Computed values

r²SCAN gives an O vacancy with added H near the interface of orthorhombic HfO2(100) on amorphous SiO2 (0.7 Å into the orthorhombic HfO2 from interface 1) (remark: one site in one model; one charge is only metastable; the passivant doesn't stay bonded at the defect; the defect moves or rebonds away from this site; its depth differs with its charge; the same calculation in HSE06 missed its lab check) a trap level E_t(+3/+2) referenced to E_V of orthorhombic HfO2 of 4.90 eV.
HSE06 gives Pt_{Li} in LiNbO3-type LiTaO3 a d_min(Pt–O), q = +6 of 1.92 Å, a Δr(Pt) from the lattice site, q = +6 of 0.34 Å, a d_min(Pt–O), q = +5 of 1.90 Å, a Δr(Pt) from the lattice site, q = +5 of 0.31 Å, a d_min(Pt–O), q = +4 of 1.92 Å and a Δr(Pt) from the lattice site, q = +4 of 0.30 Å.
G0W0 from r2SCAN + r2SCAN+rVV10 relaxation energies gives Pd_{Al} in In3AlAs4 (#215) (alloy with an ordered atomic arrangement) (remark: spin-orbit coupling matters here, and is left out; less sure for a partly filled d or f shell; not converged with the cell's size; not checked against measurements) an E(0/+) - E_VBM of 0.33 eV.
PBEsol gives the band of the bend of OH bonded to Hf and Si (one mode per cell) at the reacting site after the step Ge-O-H* + HfCl4 → Ge-O-HfCl3* + HCl (earlier: GeCl4 binds at O-H and loses Cl as HCl, then H2O replaces the grafted group's Cl with OH, releasing HCl (three times)) on low-cristobalite SiO2(101) (single-silanol coverage: 4.9 nm⁻²) (cell area 1.6 nm²) (remark: not checked against measurements; the product may have lower forms) an I_IR per cell (E ⊥ surface) of 96 km/mol.
r²SCAN predicts that Y solute at the Σ11 (332)/[1-10] symmetrical tilt grain boundary of bcc Mo (solute coverage of one atom per 0.93 nm²) (remark: not checked against measurements) has an E_seg^FS (substitutional site in bulk Mo → as-cleaved surface site, negative = bound) of -2.59 eV.
ωB97X-D3(BJ) predicts that the homogeneous gas reaction in which Ni(CO)3 oxidatively adds H2S to afford NiH(SH)(CO)3 (remark: a species has a lower, rearranged form) has a Hirshfeld charge on Ni in the product of -0.02 e.
r²SCAN predicts that Cl_O in amorphous In-Ga oxide (In:Ga = 1:1) (remark: a learned potential made the glass; not checked against measurements; the sites that gave a value needn't be typical) has a standard deviation over sites of the Fermi level, counted upwards from the conduction band minimum, at which the ion takes two electrons and parts into a neutral O vacancy and a distant ion (charge +1) of 0.34 eV.
r²SCAN gives an In atom (bonded to 6 O at 2.17 to 2.49 Å) in amorphous In-Zn oxide (In:Zn = 5:1) (defect-free, quenched sample 3) (remark: such values missed their lab check, which had only other elements; a learned potential made the glass) a quadrupole coupling constant C_Q of ¹¹⁵In of 204 MHz and an EFG asymmetry parameter η of 0.64.
harmonic transition-state theory on r2SCAN+rVV10//rev-vdW-DF2 gives surface reaction W(CH3)6* → W(CH3)5* + CH3* over Si-terminated tetragonal WSi2(112) pre-covered by 7.2 H atoms per square nanometre (surface cell area 1.24 nm²) (remark: the same calculation in rev-vdW-DF2 missed its lab check on clean surfaces' barriers; may be too fast, as any rise to the separated fragments isn't counted) a log₁₀ of the forward rate constant k_f (s⁻¹) at 200 °C of 4.6, a log₁₀ of the forward rate constant k_f (s⁻¹) at 300 °C of 6.1 and a log₁₀ of the forward rate constant k_f (s⁻¹) at 400 °C of 7.2.
rev-vdW-DF2 predicts that the TMGa precursor adsorbed on a bare (110)-oriented IrO2 substrate (molecular adsorption, coverage 0.83 nm⁻²) (remark: distant slab atoms move, so it may depend on the cell's size; the thin slab distorts; at best metastable, as a reacted form is lower in r2SCAN+rVV10) has a shortest H-Ir bond length between adsorbate and surface of 1.97 Å.
HISS predicts that As on Si's site near the interface of SiO2 on Si(001) (model 3) (1.6 Å into the amorphous SiO2 from interface 2, at a site bonded to 4 O, Fermi level at the VBM of Si, against grey As and Si) (remark: one site in one model; not converged with the cell's size; not checked against measurements) has an E^f (q = +1) of 5.38 eV.
ωB97M-V/SMD//B3LYP-D4 predicts that the aqueous cleavage of the Si-O bond of Si(CF3)(OH)2-OSiH3 (a cluster model of a low-k film or a silane's monolayer) by HF2⁻ (with 3 extra explicit water molecules and 1 M etchant, via an associative route) (remark: this method missed its lab check; the change with temperature is unreliable) has a largest free energy barrier at 80 °C measured from the reactants or any preceding minimum of 31.8 kJ/mol and a base-10 logarithm of the per-bond Eyring rate in s⁻¹ at 80 °C and an etchant concentration of 1 mol L⁻¹ of 8.2.